| formula | space group | case | method | remark | volume [Å³/atom] |
|---|---|---|---|---|---|
| CoCrSb | Pnma, No. 62 | - | HSE06 | doubtful: it relaxed to a cell whose proportions differ from the given one's by over 8% | 18 |
| Co3N | P6322 | -1.6% biaxial strain in the (10-10) plane | SevenNet-l3i5 (machine-learned potential) | - | 10 |
| Nb2Ti2BiSb | I4mm, No. 107 | - | HSE06 | - | 20 |
| V2AlC MAX phase | P63/mmc | -1.6% biaxial strain in the (11-20) plane | PBEsol | - | 11 |
| In4Al3As6Sb | R3m | - | r2SCAN | - | 27 |
| Al7P6Sb | R3m | - | PBEsol | - | 22 |
| PbGe4SiN8 | I-4, No. 82 | under uniaxial strain of +0.8% in the [001] direction | PBEsol | - | 12 |
| ScTe3 | Cmcm | - | rev-vdW-DF2 | - | 28 |
| ZnTiO3 | Pnma | - | HSE06 | - | 10 |
| CsRbNaYCl6 | F-43m, No. 216 | -2.4% biaxial strain parallel to (001) | MACE-MPA-0 (machine-learned potential) | - | 31 |
| BaSrMg2Ag2 | Cmmm, No. 65 | - | PBEsol | - | 29 |
| YMn2Al2 | I4/mmm, No. 139 | - | r2SCAN | not the ground state; doubtful | 19 |